formula  space group  system  functional  bulk modulus B<sub>0</sub> [GPa]
Cs2PdO2  Immm  on the lattice of Rb2PdO2  MACE-MPA-0 (machine-learned potential)  73